Meep, on r2SCAN+U with the gap of HSE06 run on monoclinic Mg3Se4O10Cl2 (space group C2/m) finished: wire grid's extinction ratio at 193 nm = 13.6 dB, wire grid's transmittance at 193 nm = 47 %